Simulation summary

| formula | symmetry | system | functional | remark | result |
|---|---|---|---|---|---|
| monoclinic zirconium dioxide | - | Si-on-Zr substitution adjacent to a Ti-on-Zr substitution, charge -1, spin 1/2, about C1 symmetry, nucleus: Zr with 7 O at 2.07 to 2.25 Å, 3.37 Å from the atom with the most spin | HSE06 | not checked against measurements | ⁹¹Zr quadrupole coupling constant C_Q -25.5 MHz; quadrupole asymmetry parameter 0.21 |
| ordered Hf0.5Zr0.5O2 | Pc | C-on-O substitution adjacent to a Mg-on-Hf substitution, polar orthorhombic phase, Hf and Zr in alternate (001) planes, charge +1, spin 1/2, on the O site with 2 Hf and 1 Zr at a mean 2.11 Å, about C1 symmetry, nucleus: Zr with 7 O at 2.10 to 2.30 Å, 2.98 Å from the atom with the most spin | DD-PBE0 on HSE06 geometries | this charge is never the stable one | ⁹¹Zr quadrupole coupling constant C_Q 24.9 MHz; spin-up minus spin-down electron count in the atom's Voronoi cell 0.013 electrons |
| zirconium orthosilicate | I41/amd | La-on-Zr substitution adjacent to a N-on-O substitution, charge +1, spin 1/2, about C1 symmetry, nucleus: Zr with 7 O at 2.04 to 2.50 Å and 1 N at 2.26 Å, 2.26 Å from the atom with the most spin | PBEsol on HSE06 geometries | a lower, rearranged state exists | ⁹¹Zr quadrupole coupling constant C_Q 27.5 MHz; spin-up minus spin-down electron count in the atom's Voronoi cell 0.005 electrons |